Computed values

We ran DFT (r2SCAN) on Fe5 Pd6 Pt1 (Immm) and found that its principal component of the electric field gradient at the platinum site is -6.85 ×10²¹ V/m² and its Pt quadrupolar asymmetry parameter η_Q is 0.60. We ran DFT (r2SCAN) on Ir1 La2 Ni3 P4 (P-4m2) and found that its Ir quadrupolar coupling constant C_Q (absolute value) is 258 MHz and its highest Ir NQR frequency is 129 MHz. We ran DFT (r2SCAN) on the Mössbauer signal from 193Ir nuclei in Al1 Cr1 Ir1 O6 (P42nm) and found that its quadrupole splitting ΔE_Q of Ir is -5.21 mm/s, its principal component of the electric field gradient at the iridium site is -30.2 ×10²¹ V/m² and its Ir quadrupolar asymmetry parameter η_Q is 0.87. When Ca5 S1 Te4 (Immm) is calculated with HSE06+SOC, the σ/τ (undoped, 900 K) is 2.3e-05 ×10¹⁸ per Ω m s. When Ba1 Ge2 Sr2 Zn2 (R-3m) is calculated with r²SCAN+rVV10, the Sr quadrupolar coupling constant C_Q (absolute value) is 7.16 MHz, the highest Sr NQR frequency is 1.19 MHz, the principal component of the electric field gradient at the zinc site is 9.40 ×10²¹ V/m², the Zn quadrupolar asymmetry parameter η_Q is 0.00, the Zn quadrupolar coupling constant C_Q (absolute value) is 27.7 MHz and the highest Zn NQR frequency is 8.32 MHz. When SrMnN2 (Cmce) is calculated with r²SCAN+SOC, the magnetic anisotropy constant K is 0.096 MJ/m³ and the anisotropy energy E_ani is 0.034 meV per magnetic atom. When Rh(111)/K-terminated KMgF3(001) is calculated with r²SCAN+rVV10, the film–substrate separation is 2.89 Å. When Fe1 Pt6 Zn1 (P4/mmm) is calculated with r²SCAN+SOC, the m_L(Fe) with spins along the c direction is 0.054 μB and the m_orb(Fe) for M ∥ a is 0.050 μB. When Fe3 Te4 (R-3) is calculated with r²SCAN+SOC, the m_L(Fe) with spins along the c direction is 0.076 μB. When MgCo2Ga3 (Cmcm) is calculated with r²SCAN+SOC, the magnetic anisotropy constant K is 0.088 MJ/m³ and the anisotropy energy E_ani is 0.025 meV per magnetic atom. We ran r²SCAN with HSE06 band edges on Sb on Sn's site in TiSnO4 (Cm) (site 2a at 0.68 0 0.65, in the growth that favours it most) and found that its formation energy with the Fermi level at midgap is -1.01 eV. When MgIrIn4 (I4/mcm) is calculated with DFT (r2SCAN), the Ir quadrupolar coupling constant C_Q (absolute value) is 170 MHz and the highest Ir NQR frequency is 85.2 MHz.